DFT results

CaPdCuP2 (space group I-4m2); r2SCAN; quadrupole coupling size (Cu) 0.649 MHz; highest NQR line (Cu) 0.324 MHz; field gradient Vzz (P) 6.45 ×10²¹ V/m²; field gradient's asymmetry (P) 0.08